Calculated properties

1. KLaCu2Sb2 (space group P-3m1), (0001) surface: r²SCAN work function 1.1 eV
2. Cu overlayer on Rh(111): PBE d-band centre -2.14 eV, lowest exchange energy with the second layer 0.37 eV, overpotential of oxygen reduction 1.69 V, overpotential of hydrogen evolution 0.13 V